First-principles data

amorphous HfO₂ with 6.7 OH/nm², reaction C6H6N* + H* → aniline at a full inhibitor layer of aniline (bound by aniline + OH* → C6H6N* + H2O; 4.2 per nm²), in-plane cell area 1.19 nm²; transition-state theory on rev-vdW-DF2//r2SCAN+rVV10 (remark: r2SCAN+rVV10 missed its lab check on layers' densities and losses; one patch of a glass that a learned potential made; other bonds change too; with estimated vibrations); Ea,des of the gaseous product at 250 °C (Arrhenius): 1.15 eV; base-10 logarithm of the product desorption rate constant in s⁻¹ at 250 °C: 7.0
a-Si₃N₄ with 4.3 NH₂/nm² and 4.3 NH/nm², reaction N-H* + AlMe2(OiPr) → N-AlMe2* + iPrOH (AlMe2(OiPr) = isopropoxodimethylaluminium), 1.16 nm² supercell, gas pressure 10 Pa; transition-state theory on rev-vdW-DF2//r2SCAN+rVV10 (remark: not checked against measurements; its edge-sharing tetrahedra may be unusually reactive; one patch of a glass that a learned potential made; the slab has a lower form); Ea,des of the gaseous product at 250 °C (Arrhenius): 0.79 eV; base-10 logarithm of the product desorption rate constant in s⁻¹ at 250 °C: 9.8
methylated amorphous SiO₂ as a model for SiOCH, with 2.8 Si–CH₃ nm⁻² and 1.4 OH nm⁻², reaction O-H* + EtI → O-C2H5* + HI (EtI = iodoethane), 1.45 nm² supercell, gas pressure 10 Pa; transition-state theory on HSE06-D3(BJ)//r2SCAN+rVV10 (remark: not checked against measurements; one patch of a glass that a learned potential made; the slab may have a lower form); Ea,des of the gaseous product at 250 °C (Arrhenius): 0.27 eV; base-10 logarithm of the product desorption rate constant in s⁻¹ at 250 °C: 12.6
amorphous Al2O3 with 7.2 OH per nm², reaction O-H* + Ru(EtCp)(dmpd) → O-Ru(EtCp)* + Hdmpd (Ru(EtCp)(dmpd) = (2,4-dimethylpentadienyl)(ethylcyclopentadienyl)ruthenium), 1.11 nm² cell, gas at 10 Pa; transition-state theory on r2SCAN+rVV10 (remark: not checked against measurements; one patch of a glass that a learned potential made; the slab has a lower form); Ea,des of the gaseous product at 250 °C (Arrhenius): 0.95 eV; lg(A/s⁻¹), desorption of the gaseous product, T = 250 °C: 20.3; base-10 logarithm of the product desorption rate constant in s⁻¹ at 250 °C: 11.1
hydroxylated monoclinic ZrO2(-111), with 4.5 bridging OH per nm², reaction [C4H10O3P]H* + Ru(EtCp)2 → [C4H10O3P]Ru(EtCp)* + EtCpH (Ru(EtCp)2 = bis(ethylcyclopentadienyl)ruthenium) at a full inhibitor layer of butylphosphonic acid (bound by BuPO3H2 + OH* → PC4H10O3* + H2O; 4.5 per nm²), less one molecule per cell,, 1.33 nm² cell, gas at 10 Pa; transition-state theory on rev-vdW-DF2//r2SCAN+rVV10 (remark: not checked against measurements; the reference layer relaxed to a lower form; with estimated vibrations); Ea,des of the gaseous product at 250 °C (Arrhenius): 1.12 eV; base-10 logarithm of the product desorption rate constant in s⁻¹ at 250 °C: 5.6
pristine (100) surface of TiN, reaction [C6H5S]* + Ru(tmm)(CO)3 → [C6H5S]Ru(tmm)(CO)2* + CO (Ru(tmm)(CO)3 = tricarbonyl(trimethylenemethane)ruthenium) at a full inhibitor layer of benzenethiol (bound by PhSH → C6H5S* + ½ H2; 2.8 per nm²), 1.78 nm² supercell, gas pressure 10 Pa; transition-state theory on optB88-vdW//r2SCAN+rVV10 (remark: not checked against measurements; the separated products may be too high; with estimated vibrations); Ea,des of the gaseous product at 250 °C (Arrhenius): 0.76 eV; base-10 logarithm of the product desorption rate constant in s⁻¹ at 250 °C: 8.4
a-Si₂N₂O with mixed termination (1.7 NH₂ + 3.4 OH + 3.4 NH per nm²), reaction N-H* + PCl3 → N-PCl2* + HCl, 1.18 nm² supercell, gas pressure 10 Pa; transition-state theory on r2SCAN+rVV10 (remark: not checked against measurements; its edge-sharing tetrahedra may be unusually reactive; one patch of a glass that a learned potential made; the adsorbed by-product has given its proton to another atom; the slab has a lower form); Ea,des of the gaseous product at 250 °C (Arrhenius): 0.61 eV; lg(A/s⁻¹), desorption of the gaseous product, T = 250 °C: 16.5; base-10 logarithm of the product desorption rate constant in s⁻¹ at 250 °C: 10.6
amorphous Ta₂O₅ with 4.7 OH/nm², reaction O-H* + Si(nPr)(OMe)3 → O-Si(nPr)(OMe)2* + MeOH (Si(nPr)(OMe)3 = trimethoxy(propyl)silane), 1.27 nm² supercell, gas pressure 10 Pa; transition-state theory on optB88-vdW//r2SCAN+rVV10 (remark: not checked against measurements; one patch of a glass that a learned potential made; other bonds change too; the slab has a lower form); Ea,des of the gaseous product at 250 °C (Arrhenius): 0.72 eV; base-10 logarithm of the product desorption rate constant in s⁻¹ at 250 °C: 9.3
amorphous WO₃ with 4.1 × 10¹⁴ OH/cm² (model of W native oxide), reaction O-H* + MoO2Cl2 → O-MoO2Cl* + HCl at a full inhibitor layer of bis(dimethylamino)dimethylsilane (bound by SiMe2(NMe2)2 + 2 H* → SiC4H13N* + C2H7N; 2.0 per nm²), less one molecule per cell,, 1.46 nm² supercell, gas pressure 10 Pa; transition-state theory on ωB97M-V//r2SCAN+rVV10 (remark: not checked against measurements; one patch of a glass that a learned potential made; with estimated vibrations); Ea,des of the gaseous product at 400 °C (Arrhenius): 0.35 eV; base-10 logarithm of the product desorption rate constant in s⁻¹ at 400 °C: 13.1
bare Cu(111), reaction [C6H6N]* + Hf(MeCp)2Me(OMe) → Me* + [C6H6N]Hf(MeCp)2(OMe) (Hf(MeCp)2Me(OMe) = methoxo(methyl)bis(methylcyclopentadienyl)hafnium) at a full inhibitor layer of aniline (bound by aniline → C6H6N* + ½ H2; 5.4 per nm²), less one molecule per cell,, 1.48 nm² cell, gas at 10 Pa; transition-state theory on rev-vdW-DF2//r2SCAN+rVV10 (remark: not checked against measurements; a surface atom is drawn up, over an unknown barrier; the separated products may be too high; with estimated vibrations); Ea,des of the gaseous product at 250 °C (Arrhenius): 0.78 eV; base-10 logarithm of the product desorption rate constant in s⁻¹ at 250 °C: 12.1
amorphous TiO₂ with 4.1 OH/nm², reaction O-H* + Hf(NMe2)4 → O-Hf(NMe2)3* + HNMe2 (Hf(NMe2)4 = tetrakis(dimethylamido)hafnium) at a full inhibitor layer of 3-hexyne (bound by hexyne + H* → C6H11*; 2.7 per nm²), less one molecule per cell,, 1.46 nm² supercell, gas pressure 10 Pa; transition-state theory on HSE06-D3(BJ)//r2SCAN+rVV10 (remark: not checked against measurements; one patch of a glass that a learned potential made; the separated products may be too high; with estimated vibrations); Ea,des of the gaseous product at 250 °C (Arrhenius): 0.54 eV; base-10 logarithm of the product desorption rate constant in s⁻¹ at 250 °C: 12.8
disordered RuO2 layer on Ru(0001), with 3.8 OH per nm² (a model of ruthenium's native oxide), reaction OH* + BuSH → SBu* + H2O (BuSH = butanethiol), 1.57 nm² cell, gas at 10 Pa; transition-state theory on r2SCAN+rVV10 (remark: not checked against measurements; one patch of a glass that a learned potential made; other bonds change too); Ea,des of the gaseous product at 250 °C (Arrhenius): 0.99 eV; lg(A/s⁻¹), desorption of the gaseous product, T = 250 °C: 16.8; base-10 logarithm of the product desorption rate constant in s⁻¹ at 250 °C: 7.2